{"compound": "Ti4WIr3", "space_group": "I4/mmm, no. 139", "method": "r2SCAN", "density [g/cm³]": 13.18, "energy above competing phases [meV/atom]": -7, "cohesive energy [eV/atom]": 6.81, "states at Fermi level [per eV per atom]": 0.49}
{"compound": "Na2SnS3", "space_group": "Cmc21", "expt.": "Na2SnS3 (α (low-temperature), monoclinic, C2/c): density 3.39 g/cm³ (experimental density)", "method": "r2SCAN", "density [g/cm³]": 2.67, "energy above competing phases [meV/atom]": 45, "cohesive energy [eV/atom]": 3.37}
{"compound": "CrMnB3", "space_group": "Cmcm, no. 63", "method": "r2SCAN", "density [g/cm³]": 5.75, "energy above competing phases [meV/atom]": 79, "cohesive energy [eV/atom]": 5.38, "states at Fermi level [per eV per atom]": 0.45}
{"compound": "rock-salt MgO", "expt.": "density 3.581 g/cm³ (halite structure, calculated from X-ray cell)", "method": "r2SCAN+U+rVV10", "density [g/cm³]": 3.62, "energy above competing phases [meV/atom]": -1578}
{"compound": "SrSn2O3", "space_group": "P21/c, no. 14", "method": "r2SCAN+rVV10", "density [g/cm³]": 5.22, "energy above competing phases [meV/atom]": 110, "cohesive energy [eV/atom]": 4.90}
{"compound": "Hf3Si2", "space_group": "P4/mbm, no. 127", "expt.": "density 10.92 g/cm³ (U3Si2 type)", "method": "r2SCAN", "density [g/cm³]": 10.96, "energy above competing phases [meV/atom]": -22, "cohesive energy [eV/atom]": 6.58, "states at Fermi level [per eV per atom]": 0.63}
{"compound": "Ti6TaRh5", "space_group": "Immm, no. 71", "method": "r2SCAN", "density [g/cm³]": 9.06, "energy above competing phases [meV/atom]": 18, "cohesive energy [eV/atom]": 5.97, "states at Fermi level [per eV per atom]": 0.67}
{"compound": "ordered Ba0.5Ca0.5Cl2", "space_group": "I41/a, no. 88", "method": "r2SCAN+rVV10", "density [g/cm³]": 3.04, "energy above competing phases [meV/atom]": 53, "cohesive energy [eV/atom]": 4.48}
{"compound": "Mg30FeVO32", "space_group": "P4/mmm, no. 123", "method": "r2SCAN+U", "density [g/cm³]": 3.74, "energy above competing phases [meV/atom]": 15}
{"compound": "RbGdSe2", "space_group": "R-3m, no. 166", "method": "r2SCAN", "density [g/cm³]": 5.30, "energy above competing phases [meV/atom]": -190, "cohesive energy [eV/atom]": 4.46}
{"compound": "Ta3GaC2", "space_group": "P63/mmc, no. 194", "method": "r2SCAN", "density [g/cm³]": 13.45, "energy above competing phases [meV/atom]": -7, "cohesive energy [eV/atom]": 7.59, "states at Fermi level [per eV per atom]": 0.08}
{"compound": "CaZn4O5", "space_group": "P3m1, no. 156", "method": "r2SCAN", "density [g/cm³]": 4.93, "energy above competing phases [meV/atom]": 98, "cohesive energy [eV/atom]": 4.05}
{"compound": "Tb3As2S", "space_group": "C2/m, no. 12", "method": "r2SCAN+rVV10", "density [g/cm³]": 7.79, "energy above competing phases [meV/atom]": -2, "states at Fermi level [per eV per atom]": 0.24}
{"compound": "Ca3Al2O6", "space_group": "P1, no. 1", "expt.": "Ca3Al2O6 (cubic, Pa-3): density 3.02 g/cm³", "method": "r2SCAN", "density [g/cm³]": 2.73, "energy above competing phases [meV/atom]": 122, "cohesive energy [eV/atom]": 5.94}
{"compound": "CuAlGeS4", "space_group": "I-4, no. 82", "expt.": "CuAlGeS4 (tetragonal): density 3.4 g/cm³ (calculated from lattice parameters, X-ray)", "method": "r2SCAN+D4", "density [g/cm³]": 3.45, "energy above competing phases [meV/atom]": -4}
{"compound": "Cr3MnGa2", "space_group": "P4mm, no. 99", "method": "r2SCAN", "density [g/cm³]": 6.96, "energy above competing phases [meV/atom]": 40, "cohesive energy [eV/atom]": 3.32, "states at Fermi level [per eV per atom]": 0.54}
{"compound": "Y7In3N2", "space_group": "I4/mmm, no. 139", "method": "PBEsol", "density [g/cm³]": 5.89, "energy above competing phases [meV/atom]": 61, "states at Fermi level [per eV per atom]": 0.24}
{"compound": "ScMoO4", "space_group": "P-1, no. 2", "system": "non-spin-polarized", "method": "r2SCAN", "density [g/cm³]": 4.95, "cohesive energy [eV/atom]": 6.31}
{"compound": "CuAlSiSe4", "space_group": "I-4, no. 82", "expt.": "CuAlSiSe4 (tetragonal): density 4.23 g/cm³", "method": "r2SCAN", "density [g/cm³]": 4.43, "energy above competing phases [meV/atom]": 9, "cohesive energy [eV/atom]": 3.83}
{"compound": "Ga2SiTe", "space_group": "I-42d, no. 122", "method": "r2SCAN+rVV10", "density [g/cm³]": 4.81, "energy above competing phases [meV/atom]": 28, "cohesive energy [eV/atom]": 3.53}
{"compound": "Ba2MnTiO6", "space_group": "Fm-3m", "method": "r2SCAN+U", "density [g/cm³]": 6.38, "energy above competing phases [meV/atom]": 64}
{"compound": "Ba3Mo2O9", "space_group": "R-3c", "method": "HSE06", "density [g/cm³]": 5.99}
{"compound": "Ni3O4", "space_group": "Cmmm, no. 65", "method": "r2SCAN+U", "density [g/cm³]": 5.75, "energy above competing phases [meV/atom]": 10}
{"compound": "BeAl2SiN4", "space_group": "I-42m, no. 121", "method": "r2SCAN+rVV10", "density [g/cm³]": 3.26, "energy above competing phases [meV/atom]": 50, "cohesive energy [eV/atom]": 5.94}